* Ag3SiTe4 [I-42m], arsenic substitutional on silicon (AsSi), 1 of 5 replaced: DFT-HSE06 substitution energy 0.49 eV
* ordered Zr0.2Ti0.8 [C2/m], tungsten substitutional on titanium (WTi), 1 of 24 replaced: r2SCAN+SOC (remark: doubtful: it includes the strain energy of another functional's geometry) substitution energy 0.57 eV